{"compound": "4H-SiC", "space_group": "P63mc", "system": "P on C's site next to P on Si's site, on the hexagonal site of C and the quasi-cubic site of Si, net spin 1 μB at charge +1 and 0 μB at charge 0", "method": "DD-r2SCAN", "remark": "one charge is never the lowest (negative U); such values missed their lab check", "emission width at 0 K (hole capture at charge 0) [eV]": 0.53}
{"compound": "wurtzite AlN", "space_group": "P6_3mc, no. 186", "system": "substitutional Hf on the Al site (Hf_{Al}), total magnetic moment 0 μB for q = +1 and 1 μB for q = 0", "method": "DFT-HSE06", "remark": "such values missed their lab check", "emission width at 0 K (hole capture at charge 0) [eV]": 0.57}